Calculated properties

Compound & Space group & Case & Functional & Remark & Result \\
\hline
low quartz (SiO$_2$) & - & defect pair of a magnesium dopant on a silicon site and a magnesium dopant on a silicon site, charge -2, atom: O with 1 O at 1.50 Å and 2 Mg at 1.99 to 2.03 Å, 1.7 Å from the defect & r2SCAN meta-GGA & - & ground-state Bader charge of O -0.74 e; change in O Bader charge relative to the perfect crystal 0.88 e \\
monoclinic HfO2 & P21/c & interstitial B, charge -1 & r2SCAN meta-GGA & - & Bader atomic charge at a single O site (distance to defect centre: 4.4 Å) -1.35 e; Bader atomic charge at a single Hf site (distance to defect centre: 4.7 Å) 2.64 e \\
pristine α-Al$_2$O$_3$(0001) & - & surface O atom (bonded to 3 Al, and to Si of the adsorbate; 0.1 Å below the adsorbate-free surface's top heavy atom; one of 3 alike) beside reacted SiF2 (split into Si (on O) and 2 × F (on Al)), areal coverage of 0.73 per square nanometer & r²SCAN on r²SCAN+rVV10 geometries & other products may be lower & ground-state Bader charge of O -1.69 e; q$_{Bader}$(O) with the core hole (hole charge included) -0.99 e; CLS_max − CLS_min for O 1s over like atoms (initial state) 0.22 eV \\
amorphous InGaZnO$_4$ with a surface OH density of 6.9 nm⁻² & - & surface O atom (bonded to H and Ga, and to Ga of the adsorbate; donating an H bond to O; 0.2 Å below the adsorbate-free surface's top heavy atom) beside intact adsorbed GaEt3, areal coverage of 0.86 per square nanometer & r²SCAN on r²SCAN+rVV10 geometries & one small patch, and a learned potential made the glass; the surface is metastable, as it has a lower form & ground-state Bader charge of O -1.33 e; q$_{Bader}$(O) with the core hole (hole charge included) -0.83 e \\